Computed values

| Formula | Case | Method | Remark | Rh 3d5/2 binding energy (referenced to the Fermi level, calibrated to one measured line) [eV] | Rh 3d5/2 chemical shift referenced to the substrate's own Rh 3d5/2 line [eV] | Rh 3d5/2 initial-state shift vs. the substrate line [eV] | Rh 3d5/2 XPS shift due to final-state effects, measured from the substrate's own peak [eV] |
|---|---|---|---|---|---|---|---|
| uncovered (111) face of rhodium | surface Rh atom (bonded to 9 Rh, and to N of the adsorbate; 0.1 Å above the adsorbate-free surface's top heavy atom) beside the adsorbed product of the step NH3 → NH2* + H* (NH3 dissociates at a bond to H), areal coverage of 1.01 per square nanometer | r2SCAN ΔSCF on r2SCAN+rVV10 geometries | the product may have lower forms | 307.23 | 0.01 | -0.14 | 0.15 |